gaseous SiMe3(CF3), name: trimethyl(trifluoromethyl)silane / ωB97X-D3(BJ) / shortest distance from the central silicon atom to a ligand carbon atom: 1.862 Å / longest Si–C distance from the central atom to a ligand: 1.935 Å / smallest angle between two Si–C bonds at the same Si atom: 106 ° / largest ∠C–Si–C: 113 °
gaseous SiMe2(OMe), name: methoxodimethylsilicon / ωB97X-D3(BJ) / shortest distance from the central silicon atom to a ligand carbon atom: 1.870 Å / longest Si–C distance from the central atom to a ligand: 1.881 Å / Si–O distance: 1.659 Å / C–Si–C angle: 111 ° / smallest angle subtended at silicon by its carbon and oxygen neighbours: 105 ° / ∠(C–Si–O)_max: 110 °